First-principles data

| Compound | Symmetry | Method | Result |
|---|---|---|---|
| La3Ni2RhSn3 | P-62m | r2SCAN | mean Bader effective charge QB of La 1.34 e; mean Bader effective charge QB of Ni -0.91 e; mean Bader effective charge QB of Rh -1.06 e; mean Bader effective charge QB of Sn -0.38 e |
| Suzuki-type Li6MgBr8 | Fm-3m | r2SCAN | mean Bader effective charge QB of Li 0.91 e; mean Bader effective charge QB of Mg 1.71 e; mean Bader effective charge QB of Br -0.90 e |